Calculated properties

La24ZrTi11O60 in Pm was studied in DFT (r2SCAN), where its volume equals 15.6 Å³ per atom. Within r2SCAN+rVV10, Rb2Pb2O3 in I2_13 is found to have a volume of 23.2 Å³ per atom. The (100) surface of Ce3B2N4 in Immm was studied in DFT (r2SCAN), where its E_surf equals 1.52 J/m2. Within RPBE, a Mn4Co5Ga(510) slab in C2/m is found to have an E_ad of N using RPBE of -1.21 eV.